Compound  Space group  System  Method  Remark  Result
diamond cubic Si  Fd-3m  bismuth–vacancy pair (E center) (VSi–BiSi), most favourable atomic arrangement for each defect charge  hybrid DFT (HSE06)  the spin is unsure; a charge isn't stable at this strain  change in formation energy at -2% biaxial strain in the (001) plane in the most favourable orientation (charge +1, Fermi level at the valence band top) -12 meV
cubic GaAs  -  chromium-on-gallium substitution (CrGa), most favourable atomic arrangement for each defect charge  hybrid DFT (HSE06)  a charge isn't stable at this strain  change in formation energy at -2% biaxial strain in the (001) plane in the most favourable orientation (charge +1, Fermi level at the valence band top) 78 meV; change in formation energy at +2% biaxial strain in the (001) plane in the most favourable orientation (charge +1, Fermi level at the valence band top) 107 meV